DFT results

ordered BeHg0.5Zn0.5Te1.25Se0.75 in Cm by HSE06 (remark: doubtful: it includes the strain energy of another functional's geometry) → enthalpy of mixing ΔH_mix from the P3m1 end members Be2HgZnTe4 and Be2HgZnSe4 16.23 meV atom⁻¹
stannite Cu2CdSiTe4, Mo_Cu defect, 1 out of 8 by PBEsol (remark: doubtful: the moment doesn't fit the electron count, so bands are partly filled on this k-mesh) → calculated HOMO-LUMO gap 0.000 eV
Sr4HgPb2 in R-3m by PBEsol (remark: without LO-TO splitting) → maximum zone-center phonon frequency (no LO-TO splitting) 112 cm^-1
Sc4BiSe2 in P2_1/m, neutral V_Bi defect, cell size N_atoms = 28 by PBEsol → density of electronic states g(E) within roughly 0.4 eV on either side of the Fermi level 0.758 states/eV per atom
wolframite-type scandium orthoniobate, Hf_Sc defect, 1 out of 4 by PBEsol → energy of substitution 1.2 eV
YPtGa4(110) slab in Cmcm, 4.1 Å thin film by r²SCAN+SOC → electron work function 4.0 eV
Ni5O8 in C2/m by PBEsol (remark: not the ground state; doubtful) → formation energy from the elements -0.8 eV/atom
Ti2FeIn in P4/mmm by HSE06 (remark: doubtful: it includes the strain energy of another functional's geometry) → formation energy from the elements 0.0 eV/atom
In3Ga3P2Sb4 in Cm, Sn_In defect (site 1 of 3), 1 out of 9 by r2SCAN → unit-cell parameter a 14.44 Å, unit-cell parameter b 4.353 Å, cell parameter along the c axis 12.28 Å, average nearest-neighbor distance at the 4-coordinate dopant site 2.781 Å, relative change in volume per atom 0.565 %
Ba4GaO(100) slab in Pmn2_1, 10.6 Å thin film by optB88-vdW → calculated band gap Eg 0.0 eV
ordered Sn0.5Ge0.25Si0.25 in Pm, Bi_Sn defect (site 4 of 6), 1 out of 12 by HSE06 (remark: doubtful: it includes the strain energy of another functional's geometry) → energy of substitution 0.8 eV
V2Pt3Se5Te5 in P1, neutral Vac_Pt defect (site 1 of 3), cell size N_atoms = 30 by r²SCAN+D3(BJ) → density of electronic states g(E) within roughly 0.4 eV on either side of the Fermi level 0.343 states/eV per atom, degree of spin polarisation around EF 30.94 %, net spin magnetisation per cell 3.236 μB, largest atomic spin magnetic moment 1.354 μB
FeCoPt2 in Cm, (010) surface, 5.4 Å film by HSE06 (remark: doubtful: it includes the strain energy of another functional's geometry) → surface energy 1.9 J m⁻²
La2ScPt3Si4 in P-4m2, neutral Sc_Pt defect (4-fold site), cell size N_atoms = 30 by mBEEF → density of electronic states g(E) within roughly 0.4 eV on either side of the Fermi level 0.373 states/eV per atom
TiRh2Ni in P4/mmm, neutral V_Ni defect, pure-element reservoirs, 32-atom supercell by PBEsol → E_form 2.5 eV
La3CSb in P63/mmc, Bi substituting for Sb, 1 in 6 by PET-MAD-S 1.6 (machine-learned potential) → energy of substitution 0.4 eV
Y6ZnTe2 in P-62m, neutral V_Y defect (11-fold site), cell size N_atoms = 27 by PBEsol → density of electronic states g(E) within roughly 0.4 eV on either side of the Fermi level 1.099 states/eV per atom
Rh2Pd3, (0001)-oriented film, t_film ≈ 11 Å, surface ∥ parent {111}_cubic, outermost Rh → Ru by LDA → electron work function 5.6 eV
ScPdGa, (001)-oriented film, approximately 8 Å thick, with In on the outermost Ga sites by LDA → density of electronic states g(E) within roughly 0.2 eV on either side of the Fermi level 0.900 states/eV per atom
Zr3Ge2SiN8 in Imm2, neutral V_N defect (next to 1 Ge and 3 Zr), cell size N_atoms = 28 by r2SCAN → average nearest-neighbor outward relaxation at the defect site 0.024 Å, largest atomic shift in the host crystal 0.622 Å
full-Heusler Co2FeAl, Ge_Al defect, 1 out of 8 by HLE17 (remark: doubtful) → density of electronic states g(E) within roughly 0.4 eV on either side of the Fermi level 0.244 states/eV per atom, degree of spin polarisation around EF 32.14 %
PdPt5AlIn in Immm by PBEsol → bulk modulus B 231 GPa
Mg5In4Al in P4/mmm by optB88-vdW → density of electronic states g(E) within roughly 0.2 eV on either side of the Fermi level 0.379 states/eV per atom
Mo6GaSi in Pm-3, As_Si defect, 1 out of 4 by r2SCAN → unit-cell parameter a 4.917 Å, average nearest-neighbor distance at the 12-coordinate dopant site 2.764 Å, relative change in volume per atom 0.341 %
Ca4GeSe5 in I4, neutral H_i defect, cell size N_atoms = 30 by PBEsol (remark: doubtful) → net spin magnetisation per cell 0.333 μB, largest atomic spin magnetic moment 0.034 μB
Sr2Pd2Ag in P4/mbm, (100) surface, 14.8 Å film by r2SCAN → ⟨dNN⟩ 2.857 Å, film thickness t from the outermost nuclear positions 14.29 Å, shortest interatomic distance d_min 2.666 Å
LuO2(010) slab in C2/m, 5.3 Å thin film by PBEsol → electron affinity 1.8 eV
Nb4W2C5 in C2, Se_C defect (site 4 of 5), 1 out of 15 by r2SCAN → energy of substitution 3.0 eV
Ba2YAg3Bi4 in P-4m2 by r2SCAN → density of electronic states g(E) within roughly 0.4 eV on either side of the Fermi level 0.400 states/eV per atom
HfTi3Ni3Si5 in Pm, neutral V_Ti defect (next to 4 Ni, 6 Si and 2 Ti), cell size N_atoms = 24 by BEEF-vdW → density of electronic states g(E) within roughly 0.4 eV on either side of the Fermi level 0.638 states/eV per atom
chalcopyrite CuBSe2, Fe_Cu defect, 1 out of 8 by WC → net spin magnetisation per cell 3 μB, largest atomic spin magnetic moment 2.656 μB
Ta3NbV(100) slab in C2/m, 13.2 Å thin film by PBEsol → calculated band gap Eg 0.0 eV